compound & symmetry & case & theory & remark & average DOS within approximately ±0.2 eV of the Fermi level [states/eV per atom] \\
\hline
L12 AuCu3 & Pm-3m & (111) surface, 6.6 Å film & PBE+D3(BJ) & doubtful & 0.530 \\